Computed values

UEu₂SrO₆ (P2₁/c); r2SCAN; ⟨V_Bader⟩(Sr): 16.6 Å3; ⟨V_Bader⟩(Eu): 17.5 Å3; ⟨V_Bader⟩(U): 15.2 Å3; ⟨V_Bader⟩(O): 15.2 Å3
ZnNi₂Ca₂ (C2/c); r2SCAN; ⟨V_Bader⟩(Ca): 14.4 Å3; ⟨V_Bader⟩(Ni): 22.1 Å3; ⟨V_Bader⟩(Zn): 21.9 Å3
PuSc₂Li₃Te₆ (C2/m); r2SCAN+rVV10; ⟨V_Bader⟩(Li): 4.2 Å3; ⟨V_Bader⟩(Sc): 11.9 Å3; ⟨V_Bader⟩(Pu): 22.5 Å3; ⟨V_Bader⟩(Te): 44.3 Å3
ErTb₂K₃O₆ (C2/m); r2SCAN; ⟨V_Bader⟩(K): 18.5 Å3; ⟨V_Bader⟩(Tb): 14.2 Å3; ⟨V_Bader⟩(Er): 13.0 Å3; ⟨V_Bader⟩(O): 15.8 Å3
CaSn2Te4 (Cmcm); r2SCAN+rVV10; ⟨V_Bader⟩(Ca): 15.2 Å3; ⟨V_Bader⟩(Sn): 24.5 Å3; ⟨V_Bader⟩(Te): 40.1 Å3
NH₄Ti(C₂O₄)₂·2H₂O (P6₄22); r2SCAN+U+rVV10; ⟨V_Bader⟩(N): 15.5 Å3; ⟨V_Bader⟩(H): 2.2 Å3; ⟨V_Bader⟩(Ti): 8.5 Å3; ⟨V_Bader⟩(C): 5.1 Å3; ⟨V_Bader⟩(O): 16.0 Å3
PtCuAgF₆ (P4₂nm); r2SCAN+U; ⟨V_Bader⟩(Ag): 18.6 Å3; ⟨V_Bader⟩(Cu): 12.5 Å3; ⟨V_Bader⟩(Pt): 13.0 Å3; ⟨V_Bader⟩(F): 13.8 Å3
Al₂Pt₂MgSc (P3̄m1); r2SCAN; ⟨V_Bader⟩(Sc): 10.8 Å3; ⟨V_Bader⟩(Mg): 5.4 Å3; ⟨V_Bader⟩(Pt): 33.4 Å3; ⟨V_Bader⟩(Al): 8.3 Å3
MoTbO₄Cl (C2/m); r2SCAN; ⟨V_Bader⟩(Tb): 13.9 Å3; ⟨V_Bader⟩(Mo): 11.0 Å3; ⟨V_Bader⟩(O): 16.1 Å3; ⟨V_Bader⟩(Cl): 30.8 Å3
CuPb₂O₂Cl₂ (I4/mmm); r2SCAN+U+rVV10; ⟨V_Bader⟩(Pb): 20.3 Å3; ⟨V_Bader⟩(Cu): 9.5 Å3; ⟨V_Bader⟩(O): 11.7 Å3; ⟨V_Bader⟩(Cl): 26.0 Å3
CsFePuS3 (P21/m); r2SCAN+rVV10; ⟨V_Bader⟩(Cs): 36.8 Å3; ⟨V_Bader⟩(Fe): 12.7 Å3; ⟨V_Bader⟩(Pu): 20.0 Å3; ⟨V_Bader⟩(S): 31.2 Å3
AuPtZr (I4mm); r2SCAN; ⟨V_Bader⟩(Zr): 12.5 Å3; ⟨V_Bader⟩(Pt): 21.1 Å3; ⟨V_Bader⟩(Au): 20.6 Å3
Tl2SrFeCl6 (P21/c); r2SCAN+U+rVV10; ⟨V_Bader⟩(Tl): 31.2 Å3; ⟨V_Bader⟩(Sr): 18.1 Å3; ⟨V_Bader⟩(Fe): 10.9 Å3; ⟨V_Bader⟩(Cl): 30.6 Å3
copper antimony disulfide (Cc); r2SCAN; ⟨V_Bader⟩(Cu): 14.6 Å3; ⟨V_Bader⟩(Sb): 23.2 Å3; ⟨V_Bader⟩(S): 24.2 Å3
CdCa₃Cl₈ (R3̄m); r2SCAN+rVV10; ⟨V_Bader⟩(Ca): 13.1 Å3; ⟨V_Bader⟩(Cd): 16.1 Å3; ⟨V_Bader⟩(Cl): 32.6 Å3
AuMnF₆ (C2/c); r2SCAN+U; ⟨V_Bader⟩(Mn): 6.4 Å3; ⟨V_Bader⟩(Au): 18.4 Å3; ⟨V_Bader⟩(F): 13.8 Å3
AuTm₃O₆ (P1̄); r2SCAN; ⟨V_Bader⟩(Tm): 12.1 Å3; ⟨V_Bader⟩(Au): 16.9 Å3; ⟨V_Bader⟩(O): 12.6 Å3
Al₂Zn₄La₃ (C2/m); r2SCAN; ⟨V_Bader⟩(La): 24.4 Å3; ⟨V_Bader⟩(Zn): 24.0 Å3; ⟨V_Bader⟩(Al): 21.5 Å3
ordered Sr₀.₇₅Ca₀.₂₅ (Pmmm); r2SCAN; ⟨V_Bader⟩(Sr): 46.2 Å3; ⟨V_Bader⟩(Ca): 73.4 Å3
Sn₂AuTe (R3m); r2SCAN+rVV10; ⟨V_Bader⟩(Au): 25.9 Å3; ⟨V_Bader⟩(Sn): 22.8 Å3; ⟨V_Bader⟩(Te): 33.4 Å3
Ba3TaAs3O (Pnma); r2SCAN+rVV10; ⟨V_Bader⟩(Ba): 29.4 Å3; ⟨V_Bader⟩(Ta): 17.6 Å3; ⟨V_Bader⟩(As): 43.5 Å3; ⟨V_Bader⟩(O): 16.7 Å3
Zn₄CoTi₅ (P4/mmm); r2SCAN; ⟨V_Bader⟩(Ti): 11.7 Å3; ⟨V_Bader⟩(Co): 16.8 Å3; ⟨V_Bader⟩(Zn): 18.8 Å3
LaMg2MnH8 (P-3m1); r2SCAN; ⟨V_Bader⟩(La): 20.8 Å3; ⟨V_Bader⟩(Mg): 5.5 Å3; ⟨V_Bader⟩(Mn): 11.6 Å3; ⟨V_Bader⟩(H): 8.4 Å3
MnSrBaTe₃ (Cmcm); r2SCAN+rVV10; ⟨V_Bader⟩(Ba): 29.7 Å3; ⟨V_Bader⟩(Sr): 19.9 Å3; ⟨V_Bader⟩(Mn): 16.7 Å3; ⟨V_Bader⟩(Te): 49.0 Å3